Relaxed structures from a DFT study of Al on Ga's site next to interstitial O in InGaZnO4 (P2/m); Ga and Zn ordered in rows

They can include metastable forms, forms that only their symmetry keeps from distorting, and reference structures, such as a clean host or a free molecule. Many lattices were held, and may come from another functional. Learned potentials proposed many of the starting structures, and made any amorphous part.

A supercell with the defect (1 Al, 11 Ga, 12 In, 49 O and 12 Zn atoms, charge -2), relaxed in r2SCAN:
85
Lattice="1.6403 4.7527 -8.5799 1.5974 -6.6892 -8.6074 -9.9304 5.6838 -0.0275" pbc="T T T"
Ga -1.779 0.886 -17.116
O -0.137 -0.083 -16.972
O -1.723 0.839 -15.025
O -6.648 3.978 -14.907
Ga -5.152 2.696 -14.675
Zn -0.008 -0.05 -14.608
O -4.664 0.802 -14.273
O -2.987 -0.208 -12.801
O -5.048 2.919 -12.774
O 1.653 -2.932 -12.727
O -1.701 2.833 -12.689
O -6.67 5.697 -12.729
O 0.044 -0.021 -12.635
In -4.909 0.867 -11.987
In -0.015 -1.981 -11.72
In -1.639 0.896 -11.584
In -6.667 3.753 -11.65
In -3.36 3.776 -11.634
In 1.623 0.927 -11.539
O -0.078 -3.873 -10.651
O -3.392 1.84 -10.719
O -1.609 -1.068 -10.596
O -4.758 -0.814 -10.646
O -6.614 1.825 -10.604
O -5.012 4.739 -10.599
O -6.65 7.49 -10.601
O 1.612 -1.09 -10.544
O -0.059 1.917 -10.5
O -1.726 4.719 -10.508
Zn -0.046 -3.872 -8.667
Ga -4.961 -0.933 -8.697
Ga -6.671 1.853 -8.692
Zn -3.37 1.884 -8.735
Ga 1.585 -1.061 -8.582
Zn -1.664 -1.005 -8.635
O 1.475 0.761 -8.601
Ga -1.726 4.727 -8.561
Zn -5.042 4.792 -8.619
Zn -6.751 7.649 -8.624
Ga -0.04 1.857 -8.488
Zn -8.262 10.362 -8.529
O -3.399 -1.972 -8.376
O -6.699 3.72 -8.415
O -0.154 3.761 -8.353
O -5.059 0.925 -8.341
O -1.705 0.937 -8.341
O -8.253 0.956 -8.331
O -3.339 3.808 -8.269
O -0.003 -1.961 -8.224
O -5.034 6.725 -8.093
O -7.88 8.445 -7.217
O -5.208 -1.116 -6.581
O -8.332 4.759 -6.461
O -0.176 1.775 -6.43
O -6.696 1.933 -6.371
O -1.723 4.701 -6.387
O 0.009 -3.751 -6.295
O -1.673 -0.979 -6.32
O -3.345 1.87 -6.338
O -4.9 4.786 -6.298
Zn -3.435 -1.959 -6.085
Ga 0.001 -1.866 -6.053
Zn -5.073 0.855 -6.107
Ga -1.751 0.897 -6.107
Ga -8.294 1.03 -6.091
Ga -3.32 3.749 -6.126
Zn 0.083 3.756 -6.134
Zn -8.215 6.746 -6.091
Zn -6.652 3.856 -5.968
Al -4.808 6.585 -6.029
O -1.721 0.915 -4.178
O -3.299 3.709 -4.179
O 0.014 -1.904 -4.122
O -4.974 0.917 -4.107
O -8.302 6.565 -4.06
O -6.616 3.842 -3.986
In -1.678 -0.979 -3.077
In -6.641 1.88 -3.091
In -3.328 1.849 -3.031
In 0.009 1.873 -3.046
In -4.877 4.708 -3.024
In -8.244 4.786 -2.761
O -0.158 0.02 -1.991
O -4.988 2.795 -1.881
O -8.115 4.898 -0.441

A supercell with the defect (1 Al, 11 Ga, 12 In, 49 O and 12 Zn atoms, charge -2), relaxed in HSE06:
85
Lattice="1.6403 4.7527 -8.5799 1.5974 -6.6892 -8.6074 -9.9304 5.6838 -0.0275" pbc="T T T"
Ga -1.78 0.884 -17.122
O -0.143 -0.092 -16.98
O -1.722 0.839 -15.026
O -6.649 3.989 -14.904
Ga -5.147 2.702 -14.671
Zn -0.008 -0.052 -14.603
O -4.659 0.799 -14.272
O -2.988 -0.209 -12.795
O -5.053 2.914 -12.773
O 1.649 -2.929 -12.714
O -1.697 2.837 -12.68
O -6.669 5.697 -12.717
O 0.043 -0.025 -12.627
In -4.905 0.865 -11.996
In -0.015 -1.98 -11.713
In -6.67 3.753 -11.65
In -1.637 0.895 -11.588
In -3.361 3.777 -11.64
In 1.622 0.93 -11.55
O -0.078 -3.876 -10.664
O -4.76 -0.814 -10.655
O -3.391 1.841 -10.738
O -1.612 -1.068 -10.607
O -6.62 1.832 -10.613
O -5.013 4.733 -10.609
O -6.66 7.497 -10.609
O 1.614 -1.079 -10.549
O -0.055 1.909 -10.509
O -1.725 4.719 -10.517
Zn -0.044 -3.873 -8.675
Ga -4.961 -0.931 -8.706
Ga -6.677 1.852 -8.709
Zn -3.369 1.883 -8.749
Ga 1.581 -1.059 -8.589
Zn -1.664 -1.004 -8.642
O 1.467 0.758 -8.575
Ga -1.727 4.722 -8.572
Zn -5.041 4.781 -8.623
Zn -6.752 7.654 -8.624
Ga -0.048 1.853 -8.492
Zn -8.26 10.364 -8.531
O -3.408 -1.975 -8.385
O -5.067 0.925 -8.352
O -1.703 0.94 -8.355
O -6.712 3.713 -8.423
O -0.161 3.754 -8.365
O -8.248 0.958 -8.346
O -3.331 3.807 -8.278
O 0.001 -1.96 -8.236
O -5.025 6.719 -8.106
O -7.87 8.456 -7.203
O -5.208 -1.113 -6.572
O -0.186 1.777 -6.43
O -6.706 1.928 -6.355
O -8.339 4.75 -6.449
O -1.727 4.697 -6.385
O 0.018 -3.746 -6.287
O -1.665 -0.969 -6.318
O -3.334 1.873 -6.326
O -4.892 4.78 -6.293
Zn -3.433 -1.96 -6.079
Zn -5.075 0.863 -6.101
Ga -1.747 0.901 -6.089
Ga -8.294 1.031 -6.076
Ga -3.313 3.749 -6.117
Zn 0.083 3.758 -6.129
Zn -8.221 6.746 -6.091
Ga 0.001 -1.866 -6.045
Zn -6.656 3.851 -5.953
Al -4.804 6.581 -6.025
O -1.721 0.913 -4.168
O -3.299 3.71 -4.171
O 0.001 -1.907 -4.121
O -4.977 0.92 -4.092
O -6.615 3.838 -3.968
O -8.3 6.572 -4.05
In -1.677 -0.981 -3.071
In -6.644 1.88 -3.077
In -3.329 1.85 -3.033
In 0.01 1.874 -3.044
In -4.876 4.708 -3.024
In -8.241 4.789 -2.76
O -0.15 0.017 -2.005
O -4.985 2.796 -1.885
O -8.108 4.902 -0.442

A supercell with the defect (1 Al, 11 Ga, 12 In, 49 O and 12 Zn atoms, charge -2), relaxed in PBEsol:
85
Lattice="1.6403 4.7527 -8.5799 1.5974 -6.6892 -8.6074 -9.9304 5.6838 -0.0275" pbc="T T T"
Ga -1.775 0.889 -17.118
O -0.132 -0.083 -16.972
O -1.716 0.847 -15.029
O -6.657 3.973 -14.916
Ga -5.151 2.698 -14.679
Zn -0.011 -0.05 -14.605
O -4.673 0.8 -14.264
O -2.986 -0.212 -12.801
O -5.048 2.921 -12.775
O 1.651 -2.93 -12.727
O -1.701 2.833 -12.692
O -6.67 5.694 -12.729
O 0.043 -0.022 -12.636
In -4.909 0.868 -11.989
In -0.016 -1.98 -11.717
In -1.639 0.896 -11.586
In -6.668 3.751 -11.647
In -3.359 3.776 -11.635
In 1.623 0.927 -11.536
O -3.392 1.839 -10.718
O -0.078 -3.872 -10.647
O -1.613 -1.065 -10.593
O -4.763 -0.817 -10.648
O -6.612 1.824 -10.603
O -5.011 4.738 -10.597
O -6.647 7.492 -10.598
O 1.61 -1.087 -10.544
O -0.059 1.919 -10.502
O -1.723 4.718 -10.511
Zn -0.045 -3.87 -8.666
Ga -4.963 -0.932 -8.697
Ga -6.673 1.855 -8.688
Zn -3.366 1.883 -8.737
Ga 1.583 -1.058 -8.581
Zn -1.664 -1.002 -8.635
O 1.478 0.764 -8.611
Ga -1.725 4.727 -8.564
Zn -5.039 4.787 -8.62
Zn -6.744 7.646 -8.624
Ga -0.037 1.859 -8.488
Zn -8.262 10.366 -8.53
O -3.398 -1.967 -8.372
O -6.699 3.723 -8.412
O -5.055 0.927 -8.337
O -1.703 0.938 -8.336
O -8.256 0.955 -8.331
O -3.338 3.805 -8.271
O -0.15 3.764 -8.349
O -0.006 -1.961 -8.221
O -5.032 6.721 -8.088
O -7.876 8.436 -7.22
O -5.206 -1.112 -6.579
O -8.331 4.763 -6.463
O -0.172 1.78 -6.427
O -6.698 1.929 -6.379
O -1.725 4.704 -6.389
O 0.006 -3.753 -6.297
O -1.675 -0.977 -6.321
O -3.346 1.868 -6.339
O -4.905 4.772 -6.303
Zn -3.436 -1.955 -6.084
Ga 0 -1.867 -6.052
Zn -5.073 0.856 -6.106
Ga -1.748 0.9 -6.106
Ga -8.297 1.026 -6.093
Ga -3.319 3.746 -6.125
Zn 0.073 3.759 -6.128
Zn -8.215 6.745 -6.085
Zn -6.658 3.85 -5.968
Al -4.809 6.581 -6.038
O -1.717 0.918 -4.176
O -3.297 3.709 -4.178
O 0.017 -1.905 -4.121
O -4.974 0.917 -4.109
O -8.304 6.564 -4.061
O -6.617 3.84 -3.99
In -1.676 -0.979 -3.082
In -6.641 1.879 -3.092
In -3.327 1.849 -3.031
In 0.01 1.875 -3.042
In -4.878 4.706 -3.025
In -8.243 4.786 -2.761
O -0.156 0.019 -1.987
O -4.989 2.795 -1.882
O -8.118 4.897 -0.438

A supercell with the defect (1 Al, 11 Ga, 12 In, 49 O and 12 Zn atoms, charge -2), relaxed in RPBE:
85
Lattice="1.6403 4.7527 -8.5799 1.5974 -6.6892 -8.6074 -9.9304 5.6838 -0.0275" pbc="T T T"
Ga -1.779 0.888 -17.121
Zn -6.667 3.682 -17.132
O -0.134 -0.081 -16.974
O -1.718 0.843 -15.021
O -6.651 3.987 -14.902
Ga -5.157 2.701 -14.69
Zn -0.008 -0.05 -14.604
O -4.674 0.795 -14.29
O -2.986 -0.208 -12.81
O -5.039 2.924 -12.784
O 1.658 -2.936 -12.735
O -1.701 2.828 -12.689
O -6.678 5.698 -12.726
O 0.048 -0.011 -12.633
In -4.909 0.866 -11.997
In -0.017 -1.982 -11.736
In -6.665 3.751 -11.654
In -1.64 0.897 -11.576
In -3.359 3.774 -11.631
In 1.623 0.925 -11.51
O -3.4 1.835 -10.713
O -0.077 -3.868 -10.647
O -1.609 -1.071 -10.596
O -4.757 -0.808 -10.645
O -6.596 1.816 -10.612
O -5.012 4.739 -10.598
O -6.632 7.484 -10.59
O 1.608 -1.105 -10.544
O -0.062 1.926 -10.492
O -1.724 4.715 -10.509
Zn -0.046 -3.872 -8.665
Ga -4.958 -0.932 -8.698
Ga -6.667 1.854 -8.697
Zn -3.368 1.886 -8.734
Ga 1.583 -1.067 -8.583
Zn -1.663 -1.004 -8.635
O 1.489 0.76 -8.634
Ga -1.731 4.729 -8.564
Zn -5.043 4.801 -8.624
Zn -6.74 7.643 -8.611
Ga -0.031 1.86 -8.479
O -3.393 -1.97 -8.379
O -6.693 3.722 -8.411
O -0.157 3.769 -8.356
O -5.056 0.928 -8.334
O -1.702 0.937 -8.342
O -8.251 0.957 -8.336
O -3.345 3.81 -8.274
O -0.009 -1.961 -8.22
O -5.035 6.726 -8.08
O -7.911 8.449 -7.226
O -5.207 -1.119 -6.584
O -8.334 4.767 -6.466
O -0.175 1.765 -6.415
O -6.693 1.94 -6.366
O -1.722 4.7 -6.373
O 0.003 -3.748 -6.298
O -1.682 -0.985 -6.308
O -3.353 1.866 -6.344
O -4.904 4.785 -6.3
Zn -3.443 -1.958 -6.08
Zn -5.076 0.845 -6.107
Ga -1.758 0.895 -6.106
Ga -8.295 1.041 -6.089
Ga -3.323 3.746 -6.127
Zn 0.08 3.756 -6.135
Zn -8.211 6.739 -6.087
Ga 0 -1.863 -6.041
Zn -6.653 3.865 -5.973
Al -4.805 6.583 -6.04
O -1.718 0.92 -4.175
O -3.302 3.704 -4.181
O 0.033 -1.903 -4.111
O -4.967 0.914 -4.115
O -8.306 6.552 -4.066
O -6.62 3.85 -3.994
In -1.675 -0.979 -3.085
In -6.638 1.879 -3.108
In -3.327 1.848 -3.024
In 0.011 1.874 -3.044
In -4.879 4.705 -3.024
In -8.245 4.782 -2.758
O -0.163 0.024 -1.977
O -4.994 2.79 -1.882
O -8.113 4.892 -0.435
